Computed values

Within DFT-HSE06, Au on Si's site next to Bi on Si's site in diamond cubic Si [Fd-3m] (in its lowest form at each charge) (remark: the spin is unsure) is found to have a ΔE^f (q = +1, E_F = E_v, hydrostatic, ΔV/V_0 = -1.5%) of 172 meV, a ΔE^f (q = +1, E_F = E_v, hydrostatic, ΔV/V_0 = +1.5%) of -170 meV, a change in defect formation energy at -2% biaxial strain in the (001) plane, most favorable orientation, charge state +1, Fermi level at the VBM of 99 meV, a change in defect formation energy at +2% biaxial strain in the (001) plane, most favorable orientation, charge state +1, Fermi level at the VBM of -304 meV, a strain-induced shift in formation energy for the lowest-energy defect orientation, uniaxial stress along [110], -1% strain, q = +1, E_F = E_VBM of 39 meV and a strain-induced shift in formation energy for the lowest-energy defect orientation, uniaxial stress along [110], +1% strain, q = +1, E_F = E_VBM of -79 meV.
Within DFT-HSE06, the La_{Hf}–Ti_{Hf} complex in tetragonal hafnium silicate [I41/amd, No. 141] (ground-state configuration in each charge state) (remark: the supercell may bias an open shell's anisotropy; not checked against measurements) is found to have a formation energy change ΔE_form of the defect in charge state 0 for a -1.5% hydrostatic change in cell volume of 247 meV, a formation energy change ΔE_form of the defect in charge state 0 for a +1.5% hydrostatic change in cell volume of -254 meV, a formation enthalpy change of the defect in charge state 0 with -2% equibiaxial strain in the (001) plane of 335 meV, a formation enthalpy change of the defect in charge state 0 with +2% equibiaxial strain in the (001) plane of -385 meV, a formation enthalpy change of the defect in charge state 0 with uniaxial loading along [100] to -1% strain, preferred orientation of 58 meV and a formation enthalpy change of the defect in charge state 0 with uniaxial loading along [100] to +1% strain, preferred orientation of -114 meV.
Within DFT-HSE06, the S_{P}–H_{i} complex in indium phosphide (ground-state configuration in each charge state) (remark: the pair may not be bound) is found to have a ΔE^f (q = +2, E_F = E_v, hydrostatic, ΔV/V_0 = -1.5%) of 120 meV, a ΔE^f (q = +2, E_F = E_v, hydrostatic, ΔV/V_0 = +1.5%) of -118 meV, a change in defect formation energy at +2% biaxial strain in the (001) plane, most favorable orientation, charge state +2, Fermi level at the VBM of 86 meV, a strain-induced shift in formation energy for the lowest-energy defect orientation, uniaxial stress along [110], -1% strain, q = +2, E_F = E_VBM of 127 meV and a strain-induced shift in formation energy for the lowest-energy defect orientation, uniaxial stress along [110], +1% strain, q = +2, E_F = E_VBM of 13 meV.
Within DFT-HSE06, the C_{O}–N_{O} complex in quartz (silica) [P3221, No. 154] (ground-state configuration in each charge state) (remark: the supercell may bias an open shell's anisotropy; depends on the cell's size; not checked against measurements) is found to have a formation energy change ΔE_form of the defect in charge state 0 for a -1.5% hydrostatic change in cell volume of -69 meV, a formation energy change ΔE_form of the defect in charge state 0 for a +1.5% hydrostatic change in cell volume of 85 meV, a formation enthalpy change of the defect in charge state 0 with -2% equibiaxial strain in the (001) plane of -200 meV, a formation enthalpy change of the defect in charge state 0 with +2% equibiaxial strain in the (001) plane of 311 meV, a formation enthalpy change of the defect in charge state 0 with uniaxial loading along [100] to -1% strain, preferred orientation of -123 meV and a formation enthalpy change of the defect in charge state 0 with uniaxial loading along [100] to +1% strain, preferred orientation of -21 meV.
Within DFT-HSE06, the Hf_{Al}–Ti_{Al} complex in aluminum nitride (ground-state configuration in each charge state) (remark: not checked against measurements) is found to have a ΔE^f (q = +1, E_F = E_v, hydrostatic, ΔV/V_0 = -1.5%) of 243 meV, a ΔE^f (q = +1, E_F = E_v, hydrostatic, ΔV/V_0 = +1.5%) of -236 meV, a ΔE_form (-2% biaxial strain, (001) plane, q = +1, E_F at VBM) of 538 meV, a ΔE_form (+2% biaxial strain, (001) plane, q = +1, E_F at VBM) of -557 meV, a strain-induced shift in formation energy for the lowest-energy defect orientation, uniaxial stress along [100], -1% strain, q = +1, E_F = E_VBM of 84 meV and a strain-induced shift in formation energy for the lowest-energy defect orientation, uniaxial stress along [100], +1% strain, q = +1, E_F = E_VBM of -112 meV.
The Al_{Si}–Sc_{Si} complex in 4H-silicon carbide (ground-state configuration in each charge state) was studied in DFT-HSE06 (remark: not checked against measurements), where its ΔE^f (q = -1, E_F = E_v, hydrostatic, ΔV/V_0 = -1.5%) equals 281 meV, its ΔE^f (q = -1, E_F = E_v, hydrostatic, ΔV/V_0 = +1.5%) equals -277 meV, its ΔE_form (-2% biaxial strain, (001) plane, q = -1, E_F at VBM) equals 712 meV, its ΔE_form (+2% biaxial strain, (001) plane, q = -1, E_F at VBM) equals -913 meV, its strain-induced shift in formation energy for the lowest-energy defect orientation, uniaxial stress along [100], -1% strain, q = -1, E_F = E_VBM equals 82 meV and its strain-induced shift in formation energy for the lowest-energy defect orientation, uniaxial stress along [100], +1% strain, q = -1, E_F = E_VBM equals -207 meV.
Within DFT-HSE06, the As_{N}–Fe_{Ga} complex in gallium nitride (ground-state configuration in each charge state) (remark: not checked against measurements) is found to have a formation energy change ΔE_form of the defect in charge state 0 for a -1.5% hydrostatic change in cell volume of 328 meV, a formation energy change ΔE_form of the defect in charge state 0 for a +1.5% hydrostatic change in cell volume of -320 meV, a formation enthalpy change of the defect in charge state 0 with -2% equibiaxial strain in the (001) plane of 714 meV, a formation enthalpy change of the defect in charge state 0 with +2% equibiaxial strain in the (001) plane of -699 meV, a formation enthalpy change of the defect in charge state 0 with uniaxial loading along [100] to -1% strain, preferred orientation of 119 meV and a formation enthalpy change of the defect in charge state 0 with uniaxial loading along [100] to +1% strain, preferred orientation of -122 meV.
Ca on Ga's site next to Cl on O's site in beta-Ga2O3 [C2/m] (in its lowest form at each charge) was studied in DFT-HSE06 (remark: the supercell may bias an open shell's anisotropy; not checked against measurements), where its ΔE^f (q = +2, E_F = E_v, hydrostatic, ΔV/V_0 = -1.5%) equals 336 meV, its ΔE^f (q = +2, E_F = E_v, hydrostatic, ΔV/V_0 = +1.5%) equals -340 meV, its ΔE_form (-2% biaxial strain, (001) plane, q = +2, E_F at VBM) equals 652 meV, its ΔE_form (+2% biaxial strain, (001) plane, q = +2, E_F at VBM) equals -547 meV, its change in defect formation energy at -1% strain under uniaxial stress along [100], charge state +2, Fermi level at the VBM equals 66 meV and its change in defect formation energy at +1% strain under uniaxial stress along [100], charge state +2, Fermi level at the VBM equals -66 meV.
The N_{O}–Sc_{Hf} complex in o-hafnium oxide [Pca21, No. 29] (ground-state configuration in each charge state) was studied in DFT-HSE06 (remark: the supercell may bias an open shell's anisotropy; not checked against measurements), where its ΔE^f (q = +1, E_F = E_v, hydrostatic, ΔV/V_0 = -1.5%) equals 89 meV, its ΔE^f (q = +1, E_F = E_v, hydrostatic, ΔV/V_0 = +1.5%) equals -95 meV, its ΔE_form (-2% biaxial strain, (001) plane, q = +1, E_F at VBM) equals 51 meV, its ΔE_form (+2% biaxial strain, (001) plane, q = +1, E_F at VBM) equals -73 meV, its change in defect formation energy at -1% strain under uniaxial stress along [100], charge state +1, Fermi level at the VBM equals -26 meV and its change in defect formation energy at +1% strain under uniaxial stress along [100], charge state +1, Fermi level at the VBM equals 24 meV.